According to r²SCAN, an O atom (neighbours Zn at 1.97 Å (which has 4 O), In at 2.10 Å (5 O), In at 2.15 Å (5 O), In at 2.55 Å (6 O); 3.25 Å from the defect) at interstitial H (charge -1; as H on metal; nearest metals Ga at 1.6 Å, In at 2.7 Å, Zn at 2.8 Å, In at 3.1 Å and Ga at 3.5 Å) in amorphous In-Ga-Zn oxide (In:Ga:Zn = 2:2:1) (remark: not checked against measurements; a learned potential made the glass; usually not the lowest form at this charge; includes a lasting rearrangement of the glass; without the cell's charged background, about 0.2 eV higher per unit of positive charge; with the core hole its sign may differ) has an initial-state O 1s core-level binding energy shift relative to the O average in the defect-free film of 0.83 eV and an initial-state chemical shift of the O 1s XPS binding energy from the same atom's defect-free value of 0.87 eV.
At the r2SCAN + harmonic transition-state theory level, a Si DB with three Si nearest neighbours near the interface of Si(001)/SiO2/HfO2 (0.6 Å into the Si from interface 4, the lower (001) face of Si against SiO2, total charge 0, reaction: Si• + HF → Si-F + H) (remark: one path at one site in one model; the released atom ends up bonded, not free; the reactants have a lower arrangement; only H's modes are counted; no tunnelling; not checked against measurements) shows a k_f,H/k_f,D at 125 °C of 4.5 and a k_f,H/k_f,D at 400 °C of 2.5.